DFT results

compound & case & theory & remark & directionally averaged hole effective mass (harmonic mean) [m₀] & measured \\
\hline
O$_{2}$Ti(B) & uniaxial strain ∥ [010]: -1% & DFT-PBEsol & doubtful & 3.781 & unstrained TiO2 (anatase, I41/amd): hole mass = 0.8 m_e \\